Calculated properties

DFT-PBEsol predicts that ordered Sn0.5Ge0.5O2 (I4_1md) (ε_biax = +3% in the (001) plane) (remark: doubtful) has a static k value of 45.1.